compound & symmetry & functional & reflectance at a wavelength of 450 nm [%] & reflectance at a wavelength of 550 nm [%] & reflectance at a wavelength of 633 nm [%] & reflectance at a wavelength of 650 nm [%] \\
\hline
YPdSi & Pmmn & r²SCAN & 48 & 47 & 44 & 45 \\